{"formula": "Ba2SrMoO6", "sg": "No. 87", "case": "hole carriers", "xc": "r2SCAN+SOC", "remark": "The holes are so heavy that they may hop rather than move in bands, which the calculation assumes", "Seebeck coefficient at 600 K (doping 1e+18 per cm³) [μV/K]": 842, "Seebeck coefficient at 600 K (doping 1e+19 per cm³) [μV/K]": 644, "Seebeck coefficient at 600 K (doping 1e+20 per cm³) [μV/K]": 446, "Seebeck coefficient at 600 K (doping 1e+21 per cm³) [μV/K]": 246}